First-principles data

compound	case	functional	remark	segregation energy from an interstitial site in bulk TiSi2 (negative if bound) (mean per solute atom) [eV]
Cl at the asymmetric 82° grain boundary (-1 3 -2)/(-1 0 1) in C54 TiSi2	lowest arrangement found, 4.97 solute atoms per nm², with a the shortest axis and c the longest	r2SCAN meta-GGA	not checked against measurements; the solute changed the boundary's structure; counted from an added atom in the bulk, though it's lower there on a host's site; a lower structure may exist	-3.76